Computed values

Q: What does PBE give for Zn2SO in Cm (+1.5% shear strain between [001] and [100])?
A: The mean electron effective mass is 0.17 m_e.

Task: estimate the PBEsol result for cubic KCdF3 (at a pressure of 12 GPa).
Answer: mean electron effective mass 0.45 m_e

Q: What does PBE give for tetragonal Sr3Zr2SnO9 in P4/mmm, no. 123?
A: The mean electron effective mass is 0.42 m_e.

Q: What does PBE+D3(BJ) give for monoclinic PbCa3O4 in C2/m, no. 12?
A: The mean electron effective mass is 1.51 m_e.

Task: estimate the PBEsol result for InGa5N6 in Cm (+1% uniaxial strain along [100]).
Answer: mean electron effective mass 0.13 m_e

Task: estimate the GFN1-xTB (tight binding) result for rhombohedral SnSi6Ge7 in R3, no. 146 ((0001)-plane biaxial strain: -0.8%).
Answer: mean electron effective mass 0.32 m_e

Task: estimate the GLLB-SC result for monoclinic MgGeO3 in C2/m, no. 12 (ε_[100] = +1.5%, uniaxial).
Answer: mean electron effective mass 0.42 m_e

Task: estimate the PBE result for Hf2TiO6 in P-3m1.
Answer: mean electron effective mass 1.99 m_e

Q: What does PBEsol give for monoclinic B6AsSb5 in Cm, no. 8?
A: The mean electron effective mass is 0.31 m_e.

Task: estimate the LDA result for LaYO3 in P3m1 (+4.5% biaxial strain in the (10-10) plane).
Answer: mean electron effective mass 0.98 m_e

Task: estimate the r2SCAN result for rhombohedral ScAlIn2O6 in R3, no. 146 ((10-10)-plane biaxial strain: +1.2%).
Answer: mean electron effective mass 0.34 m_e

Q: What does LDA give for rhombohedral CsPt2Se3 in R-3m, no. 166 ((10-10)-plane biaxial strain: +1%) (remark: doubtful)?
A: The mean electron effective mass is 0.36 m_e.

Task: estimate the PBE result for rhombohedral Zn3Ga2O6 in R3m, no. 160 (+1.5% [11-20]/[1-100] shear strain).
Answer: mean electron effective mass 0.17 m_e

Q: What does PBE give for hexagonal Y2Si3O9 in P6_3/mcm, no. 193 (keeping the La2Si3O9 lattice)?
A: The mean electron effective mass is 0.63 m_e.

In the lab, WO3 (P21/c) shows an electron mass of 0.9 m_e (298 K, approximate value).
Task: estimate the BLYP result for WO3 in P-421m (remark: doubtful).
Answer: mean electron effective mass 0.35 m_e

Q: What does TASK give for orthorhombic HfGeO4 in Cmmm, no. 65?
A: The mean electron effective mass is 0.39 m_e.